(100)-oriented MgO with a clean surface, reaction Mg* + 2 HCl(g) + 2 CH3CN(g) → Mg vacancy holding 2 H + MgCl2(CH3CN)2(g) at a top Mg atom (originally bonded to 5 O), periodic surface cell, 1.41 nm² in area
functional: RPBE//r2SCAN+rVV10
remark: not checked against measurements
ΔE_rxn per atom removed (overall reaction): -0.65 eV

gallium nitride (GaN), interstitial iridium atom (Ir_{i}), charge 0, spin 1/2, about Cs symmetry, nucleus: Ga with 4 N at 1.91 to 2.06 Å and 1 Ir at 2.43 Å, 2.43 Å from the atom with the most spin, mean of 2 alike
functional: DD-PBE0 on HSE06 geometries
Voronoi atomic spin population ρ: 0.011 electrons